r2SCAN gives an O atom (bonded to 2 In and 2 Ga; 3.43 Å from the defect) at interstitial H (charge -1; as a hydroxyl; nearest metals Ga at 2.2 Å, Zn at 2.3 Å, Ga at 2.7 Å, Ga at 2.7 Å and In at 3.0 Å) in amorphous form of InGaZnO$_4$ (remark: not checked against measurements; a learned potential made the glass; metals trap two of the electrons, and in HSE06 such forms are almost never as stable as charge +1; without the cell's charged background, about 0.2 eV higher per unit of positive charge; with the core hole its sign may differ) an O 1s binding energy shift without final-state effects, relative to the O average in the defect-free film of 0.36 eV and an O 1s BE shift (initial state only, same atom, defective minus pristine) of 0.35 eV.